At the B3LYP-D4/C-PCM level, the third transition state in the aqueous cleavage of the Si-N bond of Si(NH2)(OH)2-N(SiH3)2 (a cluster model of silicon nitride) by H2F3⁻ (3 further explicit waters, etchant at 1 mol/L, associative path; at this point: 2 H transfers) shows a distance between the central Si and the leaving N of 1.929 Å and an imaginary-mode frequency ν<sub>i</sub> (magnitude) of 1022 cm⁻¹.
According to r2SCAN with a full core hole, an O atom (neighbours Zn at 1.95 Å (which has 4 O), Ga at 1.96 Å (3 O), Zn at 1.98 Å (4 O), In at 2.21 Å (5 O); 3.21 Å from the defect) at an O vacancy (charge 0; the missing O was bonded to 1 Ga and 2 Zn; nearest metals Zn at 1.3 Å, Ga at 1.6 Å, Ga at 2.8 Å, Zn at 2.9 Å and Zn at 3.4 Å) in non-crystalline In–Ga–Zn oxide with [In]:[Ga]:[Zn] = 1:3:6 (1 eV broadening, energy scale calibrated to ZnO's measured peak) (remark: not checked against measurements; a learned potential made the glass) has a cross section at the 1st of 2 maxima in the O K-edge NEXAFS spectrum of 1.03 Mb and a σ<sub>abs</sub> at O K-edge peak 2 of 2 of 1.03 Mb.